Computed values

[r²SCAN] TiVN (P21/c): density of states within about 0.4 eV of the Fermi level = 0.536 states/eV per atom